{"formula": "Cu4I3Cl", "sg": "P-43m, No. 215", "xc": "optB88-vdW", "electron effective mass [m_e]": 0.17}
{"formula": "TiZr3S4Se4", "sg": "P3m1", "case": "-0.5% uniaxial strain along [1-100]", "xc": "HSE06+D3", "volume [Å³/atom]": 23.5}
{"formula": "CaSe2", "sg": "C2/c, No. 15", "xc": "DFT (r2SCAN)", "volume [Å³/atom]": 26.0}
{"formula": "B3AlSb4", "sg": "Amm2, No. 38", "xc": "DFT (PBEsol)", "bulk modulus [GPa]": 83}
{"formula": "ZrTa2CrC4", "sg": "R3m", "xc": "DFT (PBEsol)", "formation energy [eV/atom]": -0.52}
{"formula": "SrLa2SnO6", "sg": "R3, No. 146", "case": "ε_biax = +2% in the (0001) plane", "xc": "DD-PBE0", "calculated smallest direct gap [eV]": 5.693}
{"formula": "InB4N5", "sg": "Imm2, No. 44", "xc": "MS2", "onset of strong absorption (10 per μm) [eV]": 4.287, "reflectance at 589 nm [%]": 16.60, "refractive index at 589 nm": 2.375, "extinction coefficient at 589 nm": 0.000, "refractive index at 193 nm": 2.534, "extinction coefficient at 193 nm": 0.394}
{"formula": "B2 NiMn", "sg": "Pm-3m", "xc": "DFT (PBEsol)", "density of states within about 0.2 eV of the Fermi level [states/eV per atom]": 0.766, "mean Fermi velocity [10⁵ m/s]": 3.535, "spin polarisation near the Fermi level [%]": -64.40, "largest spin moment on one atom [μB]": 3.428}
{"formula": "Mo4SiC2P", "sg": "P-6m2", "xc": "PBEsol+DMFT", "largest lasting moment of a d shell in the paramagnet [μB]": 0.102, "largest instantaneous moment of a d shell [μB]": 1.749, "mass enhancement of the quasiparticles": 1.118}
{"formula": "CoNiSi4", "sg": "Pmmn, No. 59", "case": "ε_biax = -3% in the (100) plane", "xc": "WC", "volume [Å³/atom]": 12.3}
{"formula": "Ag3AsO4", "sg": "P-43n", "case": "-3% biaxial strain in the (001) plane", "measured": "unstrained Ag3AsO4 (P-43n): density = 6.66 g/cm³ (298 K)", "xc": "DFT (r2SCAN)", "density [g/cm³]": 6.739, "mean distance to the nearest neighbour [Å]": 1.932, "shortest distance from O to its first shell of neighbours [Å]": 1.709, "longest distance from O to its first shell of neighbours [Å]": 1.709, "strain normal to the (001) plane [%]": 4.439}
{"formula": "C10H8Cl2CuI2N2", "sg": "P-1, No. 2", "case": "+1.5% axial strain along [100] at fixed cross-section", "xc": "rVV10", "magnetic moment [μB/atom]": 0.04}
{"formula": "Pb3Be2S5", "sg": "C2/m, No. 12", "xc": "mBJ", "electron effective mass [m_e]": 0.33}
{"formula": "Pb3Cd2S5", "sg": "I4/mmm", "xc": "DFT (PBEsol)", "electron effective mass [m_e]": 0.24}
{"formula": "HfTi2Zn2Al2", "sg": "Cm", "case": "Cm order with 70% unlike pairs", "xc": "r2SCAN+SOC", "remark": "doubtful: it includes the strain energy of another functional's geometry", "energy relative to the Cmmm order [meV/atom]": -0.686}
{"formula": "Cu4Ge2TeSSe4", "sg": "Cm", "case": "-3% biaxial strain in the (010) plane, other dimensions held", "xc": "PET-OMat-S (machine-learned potential)", "energy relative to the unstrained cell [meV/atom]": 18.15, "mean in-plane stress, positive in tension [GPa]": -4.579}
{"formula": "Ba3OS2", "sg": "P-3m1, No. 164", "case": "P-3m1 configuration, 17% heteroatomic pairs", "xc": "r2SCAN+D3(BJ)-ATM", "volume [Å³/atom]": 28.3}
{"formula": "C2H2N6O4", "sg": "P21/c, No. 14", "case": "under 4 GPa pressure", "xc": "PBEsol+D3(BJ)", "calculated smallest direct gap [eV]": 2.882}
{"formula": "RuRh4Ni5", "sg": "P3m1, No. 156", "case": "ε_biax = +2.25% in the (0001) plane", "xc": "DFT (r2SCAN)", "spin polarisation near the Fermi level [%]": -34.49, "largest spin moment on one atom [μB]": 1.026, "energy relative to the unstrained cell [meV/atom]": 16.21, "mean in-plane stress, positive in tension [GPa]": 8.650}
{"formula": "Cu2Ge3", "sg": "P63/mmc", "case": "on the lattice of Au2Ge3", "xc": "HSEsol", "calculated band gap [eV]": 0.00}
{"formula": "ScPd6Te", "sg": "P4/mmm, No. 123", "xc": "DFT-LDA", "formation energy [eV/atom]": -0.55}
{"formula": "IrCo5Ni4", "sg": "P3m1, No. 156", "case": "under 7.5 GPa pressure", "xc": "r2SCAN-L", "density of states within about 0.2 eV of the Fermi level [states/eV per atom]": 1.011, "spin polarisation near the Fermi level [%]": -52.86, "largest spin moment on one atom [μB]": 1.778}
{"formula": "KCNTe", "sg": "Pbcm, No. 57", "xc": "r2SCAN+rVV10", "remark": "doubtful: it includes the strain energy of another functional's geometry", "formation energy [eV/atom]": -0.29}
{"formula": "MgZrRuRh", "sg": "P4/nmm, No. 129", "xc": "PET-MAD-S 1.6 (machine-learned potential)", "volume [Å³/atom]": 16.1}